Simulation summary

HISS predicts that the complex formed by substitutional silicon on the hafnium site and a hydrogen interstitial defect in m-HfO2 (spin magnetic moments of 1 and 0 μB in charge states 0 and -1, respectively) (remark: one charge is never the lowest (negative U); one vibration describes it poorly; such barriers missed their lab check, and real ones can be far lower) has a classical capture barrier from the configuration-coordinate curves (electron capture at charge 0) of 0.18 eV and a Marcus capture barrier (electron capture at charge 0) of 0.07 eV.
DFT-r2SCAN predicts that interstitial V in amorphous Ta2N (relaxed from the largest voids, site-averaged) (remark: a learned potential made the glass) has a Bader charge of V (at rest) of 0.76 e, a Bader volume of V (at rest) of 10.8 Å³, a magnetic moment of V (at rest) of 0.1 μB and a distance from V to its nearest atom (at rest) of 2.00 Å.
r2SCAN+rVV10 predicts that a short-circuited asymmetric capacitor of tetragonal BaTiO3 (001) (P4mm) on SrRuO3(001) with SrO termination, topped by Au(001) (film of 17 cation planes, TiO2-terminated on both sides, cubic SrRuO3 perovskite and fcc gold adopting the film's in-plane lattice, abrupt single-domain model, polarized away from the top interface) (remark: not checked against measurements; sensitive to the k-mesh; a band edge is near the Fermi level in r2SCAN+rVV10, so carriers may spill into the film) has an out-of-plane electric field in the film (negative if it opposes the polarization) of 0.0 MV/cm.
rev-vdW-DF2 predicts that the reaction ScCp3(g) + 3/2 [AlCl3]2(g) + 6 H2(g) → Al3Sc(s) + 3 CpH(g) + 9 HCl(g) (remark: this method missed its lab check, putting depositions too far uphill) has an electronic reaction energy of 12.30 eV, a reaction free energy with each gas at 1 bar (200 °C) of 9.59 eV, a reaction free energy with each gas at 1 bar (300 °C) of 9.00 eV and a reaction free energy with each gas at 1 bar (400 °C) of 8.44 eV.
r2SCAN-D4/SMD//B3LYP-D4 with 12 explicit outer waters gives the deprotonation of [TiCl(H2O)5]²⁺ in water to give [TiCl(OH)(H2O)4]⁺ and H⁺ (remark: the same calculation in ωB97M-V/SMD missed its lab check; the method's mean absolute error on like measurements is 2.6 log units) a pKa at 25 °C of -1.8.
HSE06 ΔSCF on r2SCAN geometries gives the complex formed by substitutional lanthanum on the zirconium site and substitutional titanium on the hafnium site in HfZrO4 in Pc, No. 7 (polar orthorhombic phase, Hf and Zr in alternate (001) planes, charge -1, atom: O with 1 Ti at 1.85 Å, 1 Zr at 2.11 Å and 1 La at 2.25 Å, 1.9 Å from the defect) (remark: such values missed their lab check) a core-level O 1s binding-energy shift (relative to the same site in the perfect crystal) of -0.30 eV and a core-level O 1s binding-energy shift (relative to the mean over O's sites in the perfect crystal) of -0.54 eV.
RPBE//rev-vdW-DF2 gives the reaction Rh(Me-amd)(CO)2* → Rh(CO)2* + Me-amd* on Rh(111) precovered with 15.9 Zn per nm² (1.57 nm² cell, Me-amd: N,N'-dimethylacetamidinate) (remark: the saddle is mainly another motion than the bond's breaking) an energy of the transition state relative to the gas-phase reactant of 0.72 eV and an energy of the transition state less that on the clean surface, both relative to the gas of 1.31 eV.
ωB97M-V//ωB97X-D3(BJ) predicts that an intermediate in the gas-phase ligand-exchange reaction Ir(CH3)3F3 + Al(CH3)3 → Ir(CH3)4F2 + Al(CH3)2F (doublet, whose only reacting bonds are the old Al-C and the new Al-F, off the path) (remark: not checked against measurements; strong spin-orbit coupling is left out) has an enthalpy at 298 K relative to the separated reactants of -189.1 kJ/mol.
r2SCAN+rVV10//rev-vdW-DF2 gives *MoHF5 → *MoF5 + *H over Mo(110) (remark: the same calculation in rev-vdW-DF2 missed its lab check; the saddle is mainly another motion than the bond's breaking) an activation barrier from the adsorbed reactant of 0.51 eV.
harmonic transition-state theory on rev-vdW-DF2 predicts that the reaction Si3H8* → SiH3SiH2* + SiH3* on Si-terminated C54-TiSi2(111) precovered with 3.9 (Cp) per nm² (1.82 nm² cell) (remark: this method missed its lab check on clean surfaces' barriers; it may split as it lands; the layer has a lower arrangement that the search missed; the saddle has no imaginary mode on a rigid slab; the layer rearranges into a higher form than its reference, and a lower one may exist; DFT didn't follow the whole path) has a log10 of the forward rate constant in s⁻¹ (200 °C) of -14.2, a log10 of the forward rate constant in s⁻¹ (300 °C) of -10.1 and a log10 of the forward rate constant in s⁻¹ (400 °C) of -7.2.
rev-vdW-DF2 gives Ir(C2H4)2(acetylacetonate) adsorbed on the Ir(211) surface pre-covered by 5.5 H atoms per nm² (1.82 nm² cell, acac: acetylacetonate) (remark: this method missed its lab check on clean surfaces; it may split as it lands) a change in adsorption energy from the clean surface (positive if weaker) of 1.19 eV.
PBEsol ΔSCF on r2SCAN+rVV10 geometries gives a W atom (in C4O4W; bonded to 4 C, and to 4 Al of the surface) of the adsorbed product of the step W(CO)5* → W(CO)4* + CO* (earlier: W(CO)6 dissociates at its bond to CO) on uncovered (111) face of aluminum (surface concentration Γ = 0.91 nm⁻²) (remark: its lab check passed, but had no case like this; its calibration, in a metal, may not carry over; the product may have lower forms; less sure for a transition metal in a compound) a core-level W 4f7/2 binding energy (from the Fermi level, calibrated to one measured line) of 31.11 eV.
r2SCAN+rVV10 with HSE06 band edges predicts that substitutional lithium on the aluminum site in cubic Al4Sb3As in P-43m, No. 215 (chemically ordered alloy, growth conditions giving the lowest formation energy, Δμ(Li) = -1.01 eV, Δμ(Al) = -0.48 eV with respect to elemental Li and Al) (remark: not checked against measurements) has a formation energy with Fermi level at valence band top (charge -1) of 2.27 eV, a formation energy with Fermi level at valence band top (charge -2) of 2.88 eV and a formation energy with Fermi level in mid gap of 1.46 eV.
ωB97M-V//ωB97X-D3(BJ) gives gaseous TiCl3(hmds) (name: (bis(trimethylsilyl)amido)trichlorotitanium) (remark: not checked against measurements) a vertical ionization energy of 9.52 eV, an adiabatic ionization energy of 8.89 eV, a vertical electron affinity of 1.83 eV, an adiabatic electron affinity of 2.61 eV and an anion vertical detachment energy of 3.19 eV.
DFT-HSE06 predicts that interstitial-type Zn defect near the boundary of non-crystalline HfO2 on non-crystalline In3GaZn2O8 (7.0 Å into the amorphous In3GaZn2O8 from interface 2, bonded to 4 O at charge +2) (remark: one site in one model) has a net spin moment (charge state +2) of 0.00 μB, a length of the Zn atom's shortest bond, to O (charge state +2) of 1.907 Å and an intrinsic atomic orbital (IAO) charge of the Zn atom (charge state +2) of 1.52 e.
rev-vdW-DF2 predicts that the band of the bend of CH bonded to two C and O (mixed with the umbrella of CH3 bonded to C; 2 modes per cell) at the reacting site before the step O-AlMe(OiPr)* + H2O → O-Al(OH)(OiPr)* + CH4 (earlier: AlMe2(OiPr) monomer binds at O-H and loses Me as CH4) on a-InGaZnO4 surface at a coverage of 6.9 OH/nm² (slab model with a cell area of 1.2 nm²) (remark: not checked against measurements; one small patch, and a learned potential made the glass) has an infrared intensity (per cell, field normal to the surface) of 0.6 km/mol.
DFT-r2SCAN predicts that cubic Ni3Si in Pm-3m, No. 221 (L12, pulled along [111], free to relax laterally and in shear) has a true tensile stress (at 1% tensile strain) of 3.66 GPa, a true tensile stress (at 2.5% tensile strain) of 8.67 GPa, a true tensile stress (at 5% tensile strain) of 16.0 GPa and a true tensile stress (at 7.5% tensile strain) of 21.8 GPa.
r2SCAN+rVV10 predicts that the band of the symmetric Si-H stretch of SiH3 bonded to Ge (one mode per cell) at the reacting site after the step Si2H6(g) → SiH3* + SiH3* (at two bonded surface atoms (bare Si and bare Ge)) on Si(110) covered with hydrogen except at the reacting site (slab model with a cell area of 1.3 nm²) (remark: the product may have lower forms) has a harmonic wavenumber of 2197 cm-1, an anharmonic wavenumber (Morse estimate) of 2121 cm-1 and a harmonic wavenumber with D in place of H of 1566 cm-1.
LAK on r2SCAN geometries predicts that an O atom (bonded to 3 Ga; 2.84 Å from the defect) at an O vacancy holding one H (charge +1; as H on metal; the missing O was bonded to 3 Ga; nearest metals Ga at 1.8 Å, Ga at 2.2 Å, Ga at 2.3 Å, Ga at 3.1 Å and Ga at 3.6 Å) in a-Ga2O3 (remark: such values missed their lab check; a learned potential made the glass) has a quadrupole coupling C_Q of ¹⁷O of 5.97 MHz.
DFT-r2SCAN predicts that Ta-site Be in amorphous Ir45Ta55 (averaged over sites) (remark: not checked against measurements; a learned potential made the glass; only 2 sites gave a value) has a substitution energy (against bulk Be and bulk Ta) of 0.10 eV.
DFT-HSE06 gives the complex formed by substitutional sulfur on the carbon site and substitutional vanadium on the silicon site in 4H-SiC (lowest-energy configuration for each charge state) (remark: not checked against measurements) a transition level above the valence band top at a hydrostatic volume change of -1.5% (+1/0) of 2.868 eV, a transition level above the valence band top at a hydrostatic volume change of +1.5% (+1/0) of 2.809 eV, a transition level above the valence band top at -2% biaxial strain in the (001) plane (+1/0) of 2.879 eV, a transition level above the valence band top at +2% biaxial strain in the (001) plane (+1/0) of 2.607 eV, a transition level above the valence band top at -1% strain under uniaxial stress along [100] in the most favourable orientation (+1/0) of 2.793 eV and a transition level above the valence band top at +1% strain under uniaxial stress along [100] in the most favourable orientation (+1/0) of 2.770 eV.
PBEsol ΔSCF on r2SCAN+rVV10 geometries gives an F atom (bonded to Ta) of intact adsorbed TaF5 on clean TiN(100) (surface concentration Γ = 0.86 nm⁻²) (remark: not checked against measurements) a core-level F 1s binding-energy shift (relative to F bonded to Ta in gaseous TaF5, a mean over 5 such atoms, after adding the adsorbate-free surface's work function) of -5.29 eV.
DFT-PBEsol predicts that the band of the Si-O stretch of OH bonded to Si (mixed with the bend of OH bonded to Si; motion of the slab's own bonds; 5 modes per cell) at the reacting site after the step Hf-O-H* + AlMe3 → Hf-O-AlMe2* + CH4 (earlier: HfCl4 binds at O-H and loses Cl as HCl, then H2O replaces the grafted group's Cl with OH, releasing HCl (three times)) on Q³ α-cristobalite SiO2(101) surface (4.9 SiOH nm⁻²) (slab model with a cell area of 1.6 nm²) (remark: not checked against measurements; the product may have lower forms; rough, from few k-points) has an infrared intensity (per cell, summed over both in-plane directions) of 460 km/mol.
r2SCAN+rVV10//rev-vdW-DF2 predicts that H adatom on Ru(10-15) precovered with 11.8 H atoms per nm² (periodic surface cell of 1.69 square nanometres) (remark: the same calculation in rev-vdW-DF2 missed its lab check on clean surfaces; the clean surface's cell may differ in width) has a change in adsorption energy from the clean surface (positive if weaker) of 0.29 eV.
ωB97X-D3(BJ) predicts that gaseous RhH(EtCp)Br has a dipole moment of 6.25 D.
DFT-PBEsol gives Y-doped wurtzite AlN with Y on 33.3% of cation sites ((0001) film, in-plane biaxial strain +1%, a single quasi-random Al32Y16N48 configuration, best (lowest) unconstrained path found for reversing P in 48 f.u.) (remark: not checked against measurements) a switching barrier of 32.4 meV per formula unit.
LAK ΔSCF on r2SCAN geometries gives an O atom (of a hydroxyl; neighbours Zn at 2.03 Å (which has 5 O), Zn at 2.20 Å (4 O), In at 2.28 Å (5 O); H at 0.968 Å; 0.97 Å from the defect) at interstitial H (charge +1; as a hydroxyl; nearest metals Zn at 2.5 Å, Zn at 2.6 Å, In at 2.8 Å, In at 2.8 Å and In at 3.2 Å) in amorphous InGaZnO_x (In/Ga/Zn molar ratio 2/1/2) (remark: a learned potential made the glass; includes a lasting rearrangement of the glass; without the cell's charged background, about 0.2 eV higher per unit of positive charge) a core-level O 1s binding-energy shift (relative to its element's mean in the defect-free film) of 1.43 eV.
HSE06 on r2SCAN geometries gives a Ga atom (with a share of the trapped electrons; neighbours O at 1.86, 1.88 and 1.96 Å; nearest metal Zn at 2.46 Å; 1.83 Å from the defect) at an O vacancy holding one H (charge -1; as H on metal; the missing O was bonded to 1 Ga and 2 Zn; nearest metals Zn at 1.4 Å, Ga at 1.8 Å, Zn at 2.0 Å, Zn at 3.4 Å and In at 3.6 Å) in amorphous InGaZnO_x (In/Ga/Zn molar ratio 1/1/4) (remark: such values missed their lab check; a learned potential made the glass; it may ionize in a larger cell; metals trap two of the electrons, and in HSE06 such forms are almost never as stable as charge +1) a quadrupole coupling C_Q of ⁷¹Ga of -27.2 MHz and a field-gradient asymmetry η of 0.62.
DFT-r2SCAN predicts that Pd2Si in P-62m (Fe2P-type structure, in tension along [2-1-10], other stresses relaxed) has a strain energy (at 13.8% tensile strain) of 49.6 meV/atom, a strain energy (at 14.3% tensile strain) of 52.8 meV/atom, a strain energy (at 15% tensile strain) of 56.8 meV/atom and a strain energy (at 17.5% tensile strain) of 70.4 meV/atom.
DD-RSH-CAM predicts that Ru on Mg's site in MgZn3Se4 in P-43m (an ordered alloy) has an emission width at 300 K (hole capture at charge -1) of 0.25 eV.
LAK on r2SCAN geometries predicts that an O atom (bonded to 1 In and 3 Zn; 3.17 Å from the defect) at an O vacancy (charge 0; the missing O was bonded to 1 In and 3 Zn; nearest metals In at 1.9 Å, Zn at 2.0 Å, Zn at 2.3 Å, Zn at 2.4 Å and In at 2.9 Å) in a-InZnO (In:Zn = 1:1) (remark: such values missed their lab check; a learned potential made the glass; it may ionize in a larger cell) has a quadrupole coupling C_Q of ¹⁷O of -1.52 MHz.
DFT-HSE06 predicts that substitutional rhenium on the aluminum site in AlN (net magnetization 0 μB (q = 0), 1 μB (q = -1), metastable geometry for q = -1) (remark: such energies were too low in their lab check) has a vertical emission energy if radiative (electron capture at charge 0) of 0.29 eV, a vertical photoionization energy (electron release from charge -1) of 1.76 eV, a vertical emission energy if radiative (hole capture at charge -1) of 3.84 eV and a vertical photoionization energy (hole release from charge 0) of 5.30 eV.